Calculated properties

We ran transition-state theory on r2SCAN+rVV10 on the reaction AsH3(g) + H* → AsH2* + H2(g) (exchange with a surface group; the two bonds swap partners) at a surface Si atom on Si(001)-2x1:H (surface cell area 2.36 nm²) (remark: not checked against measurements) and found that its log10(rate/s⁻¹) per free site from the gas at 1 Torr, 400 °C is -10.9, its log10(rate/s⁻¹) per free site from the gas at 1 Torr, 600 °C is -7.7, its log10(rate/s⁻¹) per free site from the gas at 1 Torr, 800 °C is -5.6 and its log10(rate/s⁻¹) per free site from the gas at 1 Torr, 1000 °C is -4.1.
When the reaction GeCl4(g) → GeCl3* + Cl* (dissociative adsorption) at neighbouring atoms of two dimers in one row (bare Ge and bare Ge) on otherwise H-covered Si(001)-2×1 (2.36 nm² cell) is calculated with transition-state theory on rev-vdW-DF2//r2SCAN+rVV10 (remark: r2SCAN+rVV10 missed its lab check on barriers; a lower path may exist; its electronic state is in doubt), the log10(rate/s⁻¹) per free site from the gas at 1 Torr, 400 °C is 3.5, the log10(rate/s⁻¹) per free site from the gas at 1 Torr, 600 °C is 3.2, the log10(rate/s⁻¹) per free site from the gas at 1 Torr, 800 °C is 3.0, the log10(rate/s⁻¹) per free site from the gas at 1 Torr, 1000 °C is 3.0, the log10[k(400 °C)/s⁻¹], starting from the adsorbed state is 12.0 and the log10[k(600 °C)/s⁻¹], starting from the adsorbed state is 12.1.
When the etch step (*N)SiF3 + HF(g) → *NH + SiF4(g) (HF breaking the last Si-N back bond; once the site has reacted with 2 HF) on amorphous Si3N4 with 4.3 F and 4.3 NH per nm² (at the Si that starts bonded to F at 1.57, F at 1.58, F at 1.58 and N at 1.67 Å, whose 1.67 Å bond breaks, 1.16 nm² cell) is calculated with transition-state theory on RPBE//r2SCAN+rVV10 (remark: r2SCAN+rVV10 missed its lab check on barriers; its edge-sharing tetrahedra may be unusually reactive; one patch of a glass that a learned potential made; one site of one small amorphous model; the surface is metastable, as it has a lower form), the log10(r/s⁻¹) for barrier crossing per vacant site from the gas at 1 Torr and 25 °C is -14.4, the log10(r/s⁻¹) for barrier crossing per vacant site from the gas at 1 Torr and 250 °C is -7.3 and the log10(r/s⁻¹) for barrier crossing per vacant site from the gas at 1 Torr and 600 °C is -3.5.
We ran transition-state theory on ωB97M-V//r2SCAN+rVV10 on the reaction O-SiH2I* + O3 → O-SiHI(OOOH)* (oxidant's insertion; following O-H* + SiH2I2 → O-SiH2I* + HI; the grafted Si is bonded to one O of the surface) on hydroxylated α-cristobalite SiO2(101) with 4.9 single silanols per nm² (surface cell area 1.63 nm²) (remark: not checked against measurements; one determinant describes ozone poorly) and found that its log10(rate/s⁻¹) per free site from the gas at 1 Torr, 100 °C is -2.3, its log10(rate/s⁻¹) per free site from the gas at 1 Torr, 200 °C is -1.4, its log10(rate/s⁻¹) per free site from the gas at 1 Torr, 300 °C is -0.7 and its log10(rate/s⁻¹) per free site from the gas at 1 Torr, 400 °C is -0.2.
When the reaction H2O(g) → OH* + H* (dissociative adsorption) at the two atoms of one dimer (bare Ge and bare Ge) on Ge(001)-(2×1):H surface, apart from the reacting sites (surface cell area 2.56 nm²) is calculated with transition-state theory on HSE06-D3(BJ)//r2SCAN+rVV10 (remark: r2SCAN+rVV10 missed its lab check on barriers), the log10(rate/s⁻¹) per free site from the gas at 1 Torr, 300 °C is 0.3, the log10(rate/s⁻¹) per free site from the gas at 1 Torr, 400 °C is 0.6, the log10(rate/s⁻¹) per free site from the gas at 1 Torr, 500 °C is 0.8, the log10[k(300 °C)/s⁻¹], starting from the adsorbed state is 6.1, the log10[k(400 °C)/s⁻¹], starting from the adsorbed state is 6.9 and the log10[k(500 °C)/s⁻¹], starting from the adsorbed state is 7.5.
When the reaction SiH2Cl2(g) + H* → SiH2Cl* + HCl(g) (exchange with a surface group; the two bonds swap partners) at a surface C atom at a step's edge on H-covered (0001) surface of the 4H polytype of SiC, with bilayer steps (surface cell area 2.62 nm²) is calculated with transition-state theory on ωB97M-V//r2SCAN+rVV10 (remark: not checked against measurements), the log10(rate/s⁻¹) per free site from the gas at 1 Torr, 1100 °C is -8.1, the log10(rate/s⁻¹) per free site from the gas at 1 Torr, 1350 °C is -6.2, the log10(rate/s⁻¹) per free site from the gas at 1 Torr, 1600 °C is -4.7 and the log10[k(1100 °C)/s⁻¹], starting from the adsorbed state is 0.8.